First-principles data

initially bare TiN(100), with N replaced by 2 O at 5.6 per nm², recoil ejection of Ti from the surface, kick along the outward normal to the Ti atom, which has 1 Ti-N and 4 Ti-O bonds to the surface and is outermost, 0.71 nm² cell at 0 K, one trajectory after a recoil of 14.67 eV by r²SCAN molecular dynamics → local moment μ_Ti (within atomic spheres, t = 7.14 fs) 0.62 μ_B, local moment μ_Ti (within atomic spheres, t = 14.86 fs) 1.17 μ_B, local moment μ_Ti (within atomic spheres, t = 22.29 fs) 1.67 μ_B, local moment μ_Ti (within atomic spheres, t = 33.24 fs) 1.99 μ_B, local moment μ_Ti (within atomic spheres, t = 46.69 fs) 2.13 μ_B, local moment μ_Ti (within atomic spheres, t = 59.98 fs) 2.19 μ_B